Calculated properties

With r2SCAN+D3(BJ), we obtain for ordered WS₁.₅Te₀.₅ in Pm a formation energy from the elements of -0.7 eV atom⁻¹. With HSE06+D3(BJ), we obtain for Sc₃AsS₂Se₄ in Cm a formation energy from the elements of -1.6 eV atom⁻¹. With DFT (PBEsol), we obtain for Zr₄PtGe in I422 a formation energy from the elements of -0.7 eV atom⁻¹. With DFT (r2SCAN), we obtain for Y2In3Ga3N8 in P3m1 a formation energy from the elements of -0.6 eV atom⁻¹. With MS-PBEl, we obtain for Cd₂Hg₂ZnS₅ in Imm2 (remark: doubtful: the cell isn't fully relaxed) a formation energy from the elements of -0.4 eV atom⁻¹. With MACE-MPA-0 (machine-learned potential), we obtain for VNi₂Si₂ in I4/mmm a formation energy from the elements of -0.4 eV atom⁻¹. With PET-OMat-S (machine-learned potential), we obtain for ScCo₂Pb in Fm3̄m a formation energy from the elements of -0.1 eV atom⁻¹. Calculations on Mg₃RhAg₂ in P4/mmm with optPBE-vdW yield a formation energy from the elements of -0.4 eV atom⁻¹. Calculations on MoSi2-type Ti₂Pd in I4/mmm with DFT (LDA) yield a formation energy from the elements of -0.5 eV atom⁻¹. Calculations on TiCr3 in Immm with DFT (PBEsol) yield a formation energy from the elements of 0.0 eV atom⁻¹. Calculations on TaSn3S4Se4 in P3m1 with DFT (LDA) (remark: doubtful: it includes the strain energy of another functional's geometry) yield a formation energy from the elements of -0.6 eV atom⁻¹. With DFT (PBEsol), we obtain for AuRhTe₂ in R3̄m a formation energy from the elements of -0.2 eV atom⁻¹.